Simulation summary

r²SCAN with semicore states predicts that an O atom (bonded to 1 In, 1 Ga and 1 Zn at 1.85 to 2.13 Å) in InGaZnO4 (amorphous, low density, 5.53 g/cm³) (defect-free, quenched sample 1) (remark: such values missed their lab check; a learned potential made the glass) has a quadrupole coupling C_Q of ¹⁷O of 4.61 MHz. PBEsol on HSE06 geometries gives F in an interstitial position adjacent to substitutional N on the O site in α-quartz silicon dioxide (space group P3_221) (charge +1, spin 1/2, about C1 symmetry, nucleus: F with 1 N at 1.33 Å, part of the defect, 1.33 Å from the atom with the most spin) a net spin on the atom (in its Voronoi cell) of 0.164 electrons. PBEsol on r²SCAN+rVV10 geometries gives a free-standing α-Al2O3(0001) slab (corundum, R-3c) with 12 cation layers (indexed on a 4.8 × 4.8 × 13.0 Å cell, bare) (remark: not checked against measurements) a surface energy (mean of both faces) of 1.9 J/m², an energy relative to the bulk α (corundum, R-3c) phase of 188.0 meV per cation and a magnitude of the difference between its faces' vacuum levels of 0.00 eV. rev-vdW-DF2//r²SCAN+rVV10 predicts that W(CO)6(ads) on β-Si3N4(0001), surface termination 6.0 NH2/nm² + 6.0 NH/nm² (coverage 0.67 per nm², reacted: WC6H2NO6 (with NH2 from the surface, on Si)) (remark: not checked against measurements; other products may be lower) has a reactive adsorption energy from the gas (negative if exothermic) of -0.30 eV. HSE06 on r²SCAN geometries gives hafnium dioxide (HfO2) (space group P2_1/c) (baddeleyite structure, axes a < b < c, β = 100°, in hydrostatic tension) (remark: on a coarse k-mesh that may miss the band edges) a band gap (at r2SCAN's highest stress) of 5.95 eV. rev-vdW-DF2 predicts that an adlayer of atomic Al on Mo(110) (1.12 nm² cell) (remark: lies above a mixture of thinner and denser layers in rev-vdW-DF2) has a work function (3.6 per nm²) of 4.53 eV, a mean Bader charge per adsorbate (3.6 per nm²) of 0.33 e, a work function (5.3 per nm²) of 4.52 eV, a mean Bader charge per adsorbate (5.3 per nm²) of 0.30 e, a work function (7.1 per nm²) of 4.56 eV and a mean Bader charge per adsorbate (7.1 per nm²) of 0.28 e. r²SCAN on HSE06 geometries predicts that substitutional Cl on the C site in zinc-blende silicon carbide (3C polytype, charge +2, spin 1/2, about Td symmetry) (remark: the cell is far too small for this state) has a net spin on all the C atoms of 0.19 electrons, a net spin on all the Cl atoms of 0.01 electrons and a net spin on all the Si atoms of 0.80 electrons.